Simulation summary

Compound & Space group & System & Theory & Result \\
\hline
HfSbTe$_{4}$ & P-3m1 & C2/m ordering, 0% unlike pairs & r2SCAN+D3(BJ) & DOS within ~0.4 eV of E$_{F}$ 0.392 states/eV per atom; ΔE relative to the C2/m ordered structure (67% unlike pairs) -6.140 meV/atom \\
FeRuAu$_{2}$O$_{8}$ & I-4 & - & DFT-LDA & DOS within ~0.4 eV of E$_{F}$ 0.416 states/eV per atom; spin polarization around the Fermi energy 20.08 %; maximum local spin moment 0.672 Bohr magnetons \\
ScNbMnFe & P4$_{2}$/mmc & - & r2SCAN meta-GGA & DOS within ~0.4 eV of E$_{F}$ 0.939 states/eV per atom; spin polarization around the Fermi energy -27.30 %; maximum local spin moment 2.390 Bohr magnetons; energy per atom referenced to the F-43m atomic arrangement 0.000 meV/atom \\
WPO$_{5}$ & C2/c & - & DFT (PBEsol) & DOS within ~0.4 eV of E$_{F}$ 0.408 states/eV per atom \\
TaVAl$_{6}$ & Cmmm & - & r2SCAN meta-GGA & DOS within ~0.4 eV of E$_{F}$ 0.198 states/eV per atom \\
NbPd$_{6}$Cu & Amm2 & (010) in-plane biaxial strain of +3%, no out-of-plane cell relaxation & r2SCAN meta-GGA & DOS within ~0.4 eV of E$_{F}$ 0.721 states/eV per atom; ⟨σ$_{∥}$⟩ (tension positive) 10.70 GPa \\
Mo$_{3}$GaC$_{2}$ & P6$_{3}$/mmc & at the lattice parameters of Nb$_{3}$GaC$_{2}$ & HSE06 hybrid DFT & DOS within ~0.4 eV of E$_{F}$ 0.579 states/eV per atom \\
InSnCu$_{2}$ & P-3m1 & P-3m1 ordering, 50% unlike pairs & DFT-LDA & DOS within ~0.4 eV of E$_{F}$ 0.327 states/eV per atom \\
MnRh$_{2}$WO$_{8}$ & Cmmm & -1.2% equibiaxial strain in (100) & DFT (PBEsol) & DOS within ~0.4 eV of E$_{F}$ 0.429 states/eV per atom; spin polarization around the Fermi energy 13.20 %; maximum local spin moment 2.232 Bohr magnetons; strain-induced change in total energy 6.085 meV/atom; ⟨σ$_{∥}$⟩ (tension positive) -7.434 GPa \\
Ti$_{8}$Fe$_{6}$IrPt & I4/mmm & -2% equibiaxial strain in (110) & HSE06 hybrid DFT & DOS within ~0.4 eV of E$_{F}$ 0.396 states/eV per atom; strain-induced change in total energy 13.74 meV/atom; ⟨σ$_{∥}$⟩ (tension positive) -7.562 GPa \\
AuCu3-type YPd$_{3}$ & - & at the lattice parameters of NpPd$_{3}$ & DFT-LDA & DOS within ~0.4 eV of E$_{F}$ 0.620 states/eV per atom \\
La$_{4}$PdPt$_{3}$Si$_{4}$ & P1 & ordered variant in Cm & DFT (PBEsol) & DOS within ~0.4 eV of E$_{F}$ 0.667 states/eV per atom; energy per atom referenced to the C2 atomic arrangement 0.285 meV/atom \\